Calculations on GaAl3As4 (Amm2) (+1.5% uniaxial strain along [100]) with CHGNet 0.3.0 (machine-learned potential) yield a strain energy of 0.331 meV atom⁻¹ and a longitudinal stress in uniaxial tension (+) or compression (−) of 0.258 GPa.
With PET-OMAD-S (machine-learned potential), we obtain for AlAgCo (I4mm) (+1.6% strain along [001], no Poisson relaxation) a strain energy of 1.671 meV atom⁻¹ and a longitudinal stress in uniaxial tension (+) or compression (−) of 2.475 GPa.
Calculations on orthorhombic palladium monosilicide (+4.5% (010) biaxial strain) with PET-OMat-S (machine-learned potential) yield a strain energy of 17.06 meV atom⁻¹ and a ⟨σ∥⟩ (tension positive) of 4.069 GPa.
With DFT (LDA), we obtain for Al₂PAs (P3m1) (+2.4% (0001) biaxial strain) a strain energy of 13.31 meV atom⁻¹ and a ⟨σ∥⟩ (tension positive) of 4.059 GPa.
Calculations on Hg₂Cd₂Cl₃I₅ (Pmm2) (+3% (001) biaxial strain) with PET-OMAD-S+D3(BJ) (machine-learned potential) (remark: doubtful: it relaxed to a cell whose proportions differ from the given one's by over 8%) yield a strain energy of 1.923 meV atom⁻¹ and a ⟨σ∥⟩ (tension positive) of 0.351 GPa.
Calculations on InGaO3 (Cm) (+1.5% uniaxial strain along [010], other dimensions held) with PET-OMat-S (machine-learned potential) yield a strain energy of 1.959 meV atom⁻¹ and a longitudinal stress in uniaxial tension (+) or compression (−) of 3.222 GPa.
With MACE-MPA-0+D3(BJ) (machine-learned potential), we obtain for Zn₂CdMgO₄ (Amm2) (+1.5% strain along [010], no Poisson relaxation) a strain energy of 1.189 meV atom⁻¹ and a longitudinal stress in uniaxial tension (+) or compression (−) of 1.844 GPa.
Calculations on MnCuO₂ (P1̄) (ε_[001] = -1.5%, uniaxial) with SevenNet-0 (machine-learned potential) yield a strain energy of 0.885 meV atom⁻¹ and a longitudinal stress in uniaxial tension (+) or compression (−) of -1.545 GPa.
With PET-OMat-S (machine-learned potential), we obtain for Re₃B (Cmcm) (+2% strain along [100], no Poisson relaxation) a strain energy of 7.919 meV atom⁻¹ and a longitudinal stress in uniaxial tension (+) or compression (−) of 9.859 GPa.
With DFT (LDA), we obtain for a two-dimensional (2D) nanosheet of zirconium(I) chloride (ZrCl) (+1.6% in-plane biaxial strain) a strain energy of 5.185 meV atom⁻¹ and an avg. in-plane σ2D (tension > 0) of 2.066 N/m.
Calculations on chalcopyrite CGSe (-1.2% (001) biaxial strain) with DFT-PBEsol yield a strain energy of 1.721 meV atom⁻¹ and a ⟨σ∥⟩ (tension positive) of -1.036 GPa.
With vdW-DF-C09, we obtain for Sn₃Ge₄Si₃ (Cm) (under biaxial strain of +3% in the (112̄0) plane, other dimensions fixed) a strain energy of 20.14 meV atom⁻¹ and a ⟨σ∥⟩ (tension positive) of 3.690 GPa.